{"formula": "the gas-phase reaction PCl5 → PCl4 + Cl", "xc": "a collision-limit estimate on PBE0-D3(BJ)", "remark": "not checked against measurements", "log10 k_∞ (s⁻¹), upper bound, 200 °C": -6.6, "log10 k_∞ (s⁻¹), upper bound, 300 °C": -2.2, "log10 k_∞ (s⁻¹), upper bound, 400 °C": 0.8}